Calculated properties

Q: What does r²SCAN with spin–orbit coupling give for holes in Hg2CdTeSe2 (Cmc21) (remark: The undoped crystal's own electrons and holes change the coefficient by 10 μV/K or more up to 10¹⁹ per cm³ at 300 K, up to 10²⁰ at 600 K and up to 10²⁰ at 900 K, and the second set's often at heavier doping and lower temperature too. Those values, of which some even have their sign reversed, hang on the gap, and on giving electrons and holes the same relaxation time. r2SCAN usually makes a gap too narrow. HSE06 gives these bands a gap of 0.29 eV)?
A: The highest power factor over relaxation time (with a coefficient of at least 100 microvolt per K, 600 K) is 14 ×10¹⁰ W/(m K² s).

Task: estimate the HSE06 with spin–orbit coupling result for n-type carriers in orthorhombic AgNa3S2 (Ibam).
Answer: highest power factor over relaxation time (300 K) 2.6 ×10¹⁰ W/(m K² s), highest power factor over relaxation time (600 K) 7.1 ×10¹⁰ W/(m K² s) and highest power factor over relaxation time (900 K) 13 ×10¹⁰ W/(m K² s)

Task: estimate the HSE06 with spin–orbit coupling result for n-type carriers in orthorhombic GaLaSr2O5 (Fmmm).
Answer: highest power factor over relaxation time (300 K) 13 ×10¹⁰ W/(m K² s), highest power factor over relaxation time (600 K) 23 ×10¹⁰ W/(m K² s) and highest power factor over relaxation time (900 K) 26 ×10¹⁰ W/(m K² s)

Q: What does HSE06 with spin–orbit coupling give for p-type transport in orthorhombic BeSiAsP (I2_12_12_1)?
A: The highest power factor over relaxation time (300 K) is 12 ×10¹⁰ W/(m K² s), the highest power factor over relaxation time (600 K) is 39 ×10¹⁰ W/(m K² s) and the highest power factor over relaxation time (900 K) is 75 ×10¹⁰ W/(m K² s).

Q: What does HSE06 with spin–orbit coupling give for n-type carriers in orthorhombic CdYbNa2Sb2 (Pmc2_1)?
A: The highest power factor over relaxation time (with a coefficient of at least 100 microvolt per K, 300 K) is 6.6 ×10¹⁰ W/(m K² s) and the highest power factor over relaxation time (with a coefficient of at least 100 microvolt per K, 600 K) is 22 ×10¹⁰ W/(m K² s).

Task: estimate the r²SCAN with spin–orbit coupling result for n-type carriers in triclinic TaSbF10 (P-1).
Answer: highest power factor over relaxation time (300 K) 4.3 ×10¹⁰ W/(m K² s), highest power factor over relaxation time (600 K) 8.3 ×10¹⁰ W/(m K² s) and highest power factor over relaxation time (900 K) 10 ×10¹⁰ W/(m K² s)

Q: What does HSE06 with spin–orbit coupling give for n-type carriers in trigonal SnHgSe (P3m1)?
A: The highest power factor over relaxation time (300 K) is 13 ×10¹⁰ W/(m K² s), the highest power factor over relaxation time (600 K) is 45 ×10¹⁰ W/(m K² s) and the highest power factor over relaxation time (900 K) is 81 ×10¹⁰ W/(m K² s).

Q: What does r²SCAN with spin–orbit coupling give for n-type carriers in tetragonal SnAlAgSe4 (I-4)?
A: The highest power factor over relaxation time (300 K) is 5.4 ×10¹⁰ W/(m K² s), the highest power factor over relaxation time (600 K) is 15 ×10¹⁰ W/(m K² s) and the highest power factor over relaxation time (900 K) is 22 ×10¹⁰ W/(m K² s).

Task: estimate the HSE06 with spin–orbit coupling result for n-type carriers in monoclinic Al2GaSb3 (Cc).
Answer: highest power factor over relaxation time (300 K) 29 ×10¹⁰ W/(m K² s), highest power factor over relaxation time (600 K) 71 ×10¹⁰ W/(m K² s) and highest power factor over relaxation time (900 K) 120 ×10¹⁰ W/(m K² s)

Q: What does HSE06 with spin–orbit coupling give for p-type transport in barite-type strontium sulfate?
A: The highest power factor over relaxation time (300 K) is 12 ×10¹⁰ W/(m K² s), the highest power factor over relaxation time (600 K) is 17 ×10¹⁰ W/(m K² s) and the highest power factor over relaxation time (900 K) is 18 ×10¹⁰ W/(m K² s).

Task: estimate the HSE06 with spin–orbit coupling result for n-type carriers in rhombohedral Tl6TeO12 (R-3).
Answer: highest power factor over relaxation time (300 K) 1.5 ×10¹⁰ W/(m K² s), highest power factor over relaxation time (600 K) 4.2 ×10¹⁰ W/(m K² s) and highest power factor over relaxation time (900 K) 7.7 ×10¹⁰ W/(m K² s)

Task: estimate the HSE06 with spin–orbit coupling result for p-type transport in thallium indium disulfide-III.
Answer: highest power factor over relaxation time (300 K) 7.6 ×10¹⁰ W/(m K² s), highest power factor over relaxation time (600 K) 16 ×10¹⁰ W/(m K² s) and highest power factor over relaxation time (900 K) 25 ×10¹⁰ W/(m K² s)

Q: What does HSE06 with spin–orbit coupling give for electrons in Ba2InO3Cl (P4/nmm)?
A: The highest power factor over relaxation time (with a coefficient of at least 100 microvolt per K, 600 K) is 8.1 ×10¹⁰ W/(m K² s).

Q: What does r²SCAN with spin–orbit coupling give for n-type carriers in monoclinic YLaO2Se (P2_1/m)?
A: The highest power factor over relaxation time (300 K) is 7.7 ×10¹⁰ W/(m K² s), the highest power factor over relaxation time (600 K) is 22 ×10¹⁰ W/(m K² s) and the highest power factor over relaxation time (900 K) is 33 ×10¹⁰ W/(m K² s).

Q: What does r²SCAN with spin–orbit coupling give for n-type carriers in tetragonal lanthanum copper oxyselenide (LaCuOSe) (P4/nmm)?
A: The highest power factor over relaxation time (300 K) is 5.1 ×10¹⁰ W/(m K² s), the highest power factor over relaxation time (600 K) is 12 ×10¹⁰ W/(m K² s) and the highest power factor over relaxation time (900 K) is 28 ×10¹⁰ W/(m K² s).

Task: estimate the HSE06 with spin–orbit coupling result for n-type carriers in orthorhombic HgNaPO4 (Cmcm).
Answer: highest power factor over relaxation time (300 K) 3.2 ×10¹⁰ W/(m K² s), highest power factor over relaxation time (600 K) 8.9 ×10¹⁰ W/(m K² s) and highest power factor over relaxation time (900 K) 16 ×10¹⁰ W/(m K² s)